DFT results

When La(CN2)Cl (P21/m) is calculated with r2SCANh, the E_f is -1.49 eV per atom.
We ran r2SCAN meta-GGA on Nb2O3 (#15) and found that its E_f is -2.56 eV per atom.
When YRuO4 (#14) is calculated with r2SCAN meta-GGA, the E_f is -2.30 eV per atom.
When W3Ni3C (#227) is calculated with r2SCAN meta-GGA, the E_f is -0.02 eV per atom.
When DyCuSn (#186) is calculated with r2SCAN meta-GGA, the E_f is -0.68 eV per atom.
We ran HSE06 hybrid DFT on NaBaLaWO6 (Pnnn) and found that its E_f is -2.67 eV per atom.
When Ti3ZnO (Pm-3m) is calculated with DFT (PBEsol), the E_f is -1.22 eV per atom.
We ran r2SCAN meta-GGA on Sc3IrSi3 (Pnma) and found that its E_f is -1.04 eV per atom.
We ran r2SCAN meta-GGA on Lu3Co2Ge7 (#65) and found that its E_f is -0.48 eV per atom.
We ran r2SCAN+U on CaMg30FeO32 (P4/mmm) and found that its E_f is -2.99 eV per atom.
We ran r2SCAN meta-GGA on BaTm2O4 (Cmcm) and found that its E_f is -3.63 eV per atom.
When Ta2S (#139) is calculated with vdW-DF3-opt2, the E_f is -0.60 eV per atom.
When Ti3NbAl2 (#164) is calculated with r2SCAN meta-GGA, the E_f is -0.36 eV per atom.
When Ti5Sn3 (#193) is calculated with r2SCAN meta-GGA, the E_f is -0.39 eV per atom.
When Ti8CN7 (#225) is calculated with r2SCAN meta-GGA, the E_f is -1.84 eV per atom.
When GaSbSe3 (#62) is calculated with HSE06+D3, the E_f is -0.46 eV per atom.